Calculated properties

Task: estimate the r²SCAN result for ZnInAlS4 (space group I-4).
Answer: maximum electromechanical coupling coefficient k_t² 1.13 %, maximum longitudinal piezoelectric coefficient d33 4.1 pC/N, piezoelectric coefficient e33 along the direction of its maximum 0.28 C/m², largest thin-film transverse piezoelectric coefficient e31,f 0.26 C/m², largest g33 over all crystal orientations 53.9 mV m/N and highest thin-film figure of merit for energy harvesting (e31,f²/ε) 1.0 GPa

Q: What does r²SCAN give for Mg6Se5S (space group P31m)?
A: The atomic volume is 25.7 Å^3/atom.

Q: What does r2SCAN, harmonic give for SrAl2O4 (space group P21)?
A: The frequency of the lowest-lying optic mode at the Brillouin-zone centre (r²SCAN, imaginary taken as negative) is 71 cm^-1, the max. phonon frequency at q = 0 (r2SCAN, without NAC) is 898 cm^-1, the lowest r2SCAN phonon frequency at zone-boundary points q = G/2 (negative if imaginary) is 54 cm^-1, the largest-magnitude imaginary frequency in the r2SCAN phonon spectrum (shown as negative, 0 if none) is 0 cm^-1, the highest r2SCAN phonon frequency is 938 cm^-1 and the mode-averaged phonon frequency ω_avg from the r2SCAN meta-GGA is 427 cm^-1.

Task: estimate the r2SCANh result for alpha-LiAlO2 (space group R-3m).
Answer: static dielectric constant κ 10.8

Q: What does r²SCAN give for the (11-2) surface of CsO3 (space group P21/c) (remark: may be polar)?
A: The γ_surf is 0.17 J/m^2.

Q: What does B3LYP, of the electrons alone, at long wavelengths give for chalcopyrite CuAlSe2?
A: The refractive index anisotropy (Δn) is 0.012 and the refractive index is 2.485.
Measurements on it find a refractive index of 2.6 (chalcopyrite).

Task: estimate the r²SCAN result for Er2CuCd (space group P4/mmm).
Answer: r2SCAN electron-phonon resistivity at 300 K in the lowest-resistivity direction, including any SOC correction 29.35 micro-ohm cm

Task: estimate the r²SCAN result for half-Heusler HoPtBi.
Answer: atomic volume 24.7 Å^3/atom

Task: estimate the r²SCAN result for Ta2Se (space group C2/m).
Answer: bulk modulus B 143 GPa

Q: What does r²SCAN give for Ti5Si3C (space group P63/mcm)?
A: The r2SCAN resistivity of a square wire of width 8 nm at 300 K, including any spin-orbit correction is 44.7 micro-ohm cm, the τ_Drude (300 K, r2SCAN, SOC-corrected where applicable) is 8.0 fs, the phonon contribution to the resistivity at 77 K from Ziman's formula with the r2SCAN functional and any spin-orbit coupling (SOC) correction is 8.09 micro-ohm cm, the unscreened free-carrier plasma energy (r2SCAN meta-GGA, any SOC correction included) is 3.17 eV, the r2SCAN phonon-limited temperature coefficient of resistivity α at 300 K with any correction for spin-orbit coupling is 0.390 % per K and the ratio of the largest to the smallest principal resistivity is 2.38.

Task: estimate the r2SCAN+U+rVV10 result for TiNb3O6 (space group R-3).
Answer: calculated smallest direct gap 0.95 eV

Task: estimate the r²SCAN result for the (001) surface plane of Ta4GeB (space group P4/mcc).
Answer: γ_surf 2.68 J/m^2

Q: What does r²SCAN give for Sc3MgAg4 (space group Im-3m)?
A: The magnetic moment per atom is 0.00 μB/atom.

Q: What does r²SCAN give for the (11-20) surface plane of RaCa2Y6O12 (space group P-6)?
A: The γ_surf is 1.15 J/m^2.

Task: estimate the r2SCAN+D4 result for Ti5Ir (space group Cmmm).
Answer: crystal density 7.41 g/cm^3, E_hull (compound itself excluded from the hull) 56 meV per atom and total density of states (TDOS) at EF 0.84 per eV per atom

Task: estimate the r²SCAN result for FeGaGe (space group Fddd).
Answer: magnetic moment per atom 0.65 μB/atom

Task: estimate the r2SCAN+U result for scheelite-type ErCrO4.
Answer: bulk modulus B 166 GPa

Task: estimate the r²SCAN result for CuMgO2 (space group C2/m).
Answer: formation energy from the elements -1.82 eV atom⁻¹

Q: What does r2SCAN+U give for RaCaCrF7 (space group P21/c)?
A: The bulk modulus B is 57 GPa.

Task: estimate the r²SCAN result for CdWN2 (space group P63/mmc) (remark: without scattering by electrons; metallic, and in good metals electrons carry most of the heat; the lattice part leaves out scattering by electrons, so may be too high).
Answer: r2SCAN phonon thermal conductivity in the a direction at 300 K from Boltzmann transport theory 23.60 W/m·K, b-axis κl at T = 300 K obtained by solving the BTE with the r²SCAN functional 23.60 W/m·K, κL along c at 300 K (r2SCAN-BTE) 3.15 W/m·K, average LTC at 300 K excluding isotope scattering, from r2SCAN Boltzmann transport calculations 17.51 W/m·K and largest principal value of the r2SCAN BTE lattice thermal conductivity tensor at 300 K 23.60 W/m·K

Task: estimate the r²SCAN result for the (010) surface of CaLaCrMoO6 (space group Pc).
Answer: valence band maximum below the vacuum level 4.03 eV

Task: estimate the strained cells' stresses (r2SCAN+rVV10) result for HfTeSe4 (space group P2/m).
Answer: longitudinal elastic modulus (AMSET input) 60 GPa

Q: What does r²SCAN give for SrAg2Si2 (space group I4/mmm)?
A: The intraband plasma energy at the r2SCAN level is 5.36 eV, the electrical resistivity of a square nanowire 8 nm wide at 300 K (r2SCAN) is 21.8 micro-ohm cm, the r2SCAN electron-phonon resistivity at 77 K in the Ziman approximation is 1.43 micro-ohm cm, the Drude relaxation time at 300 K is 16.8 fs, the temperature coefficient of resistivity (TCR) due to electron-phonon scattering at 300 K, calculated with r2SCAN is 0.377 % per K and the ρ_max/ρ_min over crystal directions in r2SCAN is 1.58.

Task: estimate the Boltzmann equation in r2SCAN+U result for antipovite (Cu5O2(PO4)2) (temperature: 300).
Answer: mean fractional phonon linewidth ⟨Γ/ω⟩ at T = 300 K from r²SCAN+U 5.9 % and wave-like tunneling fraction of the lattice thermal conductivity at 300 K from the Boltzmann transport equation with r2SCAN+U 30.00 %

Task: estimate the r²SCAN result for CaMg4Cd2 (space group P42/mnm).
Answer: clean-limit London penetration depth (r2SCAN, with any spin-orbit correction) 50 nm, clean-limit coherence length (r2SCAN, with any SOC correction) 2023 nm, r2SCAN λ⟨ω²⟩ with spin-orbit correction where applied 101 meV² and α²F-weighted log-average phonon energy from r2SCAN, including any correction for SOC 10.1 meV

Task: estimate the HSE06 result for ZnSb4O9 (space group P2/c).
Answer: BTE-calculated κ_latt in the direction of easiest heat flow at 300 K (DFT-HSE06) 4.43 W/m·K

Q: What does AMSET without the carriers' screening of phonons (r2SCAN's bands fitted to HSE06's, with spin-orbit coupling) give for AgInTeSe (space group Cc) (temperature: 300, bands: hse06, carriers: holes, doping: 19)?
A: The Seebeck coefficient calculated with AMSET at 300 K and a hole concentration of 10¹⁹ cm⁻³ is 224 μV K⁻¹, the maximum p-type power factor at 300 K from AMSET is 7.6 μW/(cm K²), the AMSET best-axis power factor S²σ at optimal hole doping at 300 K is 7.7 μW/(cm K²), the p-type power factor anisotropy at 300 K (AMSET, best-axis peak over worst-axis value at the same doping) is 1.0 and the peak p-type ZT at 300 K with an assumed lattice thermal conductivity is 0.16.

Task: estimate the a fit to the RPA's screening (on r2SCAN's bands) result for Li3Ca2SbO6 (space group Fddd).
Answer: screening wavenumber 1.38 Å⁻¹

Task: estimate the r2SCANh result for NaZnAsO4 (space group P63) (remark: without LO-TO splitting).
Answer: highest phonon wavenumber at q = 0 (without LO–TO splitting) 913 cm^-1

Task: estimate the r2SCAN+U result for Gd2Mo3O12 (space group C2/c).
Answer: Λ50 (r2SCAN+U phonon BTE, 300 K) 4.3 nm, four-phonon scattering fraction for heat-carrying modes at 300 K from the Boltzmann transport equation with r2SCAN+U 19.0 % and increase in κL for isotopically pure versus natural material at 300 K in r2SCAN+U 0.4 %

Task: estimate the r²SCAN result for the (20-25) surface plane of Ti3Al2 (space group R-3m).
Answer: γ_surf 2.00 J/m^2

Q: What does r2SCAN+rVV10 give for the (010) surface plane of SrAs2S4 (space group P1)?
A: The γ_surf is 0.40 J/m^2.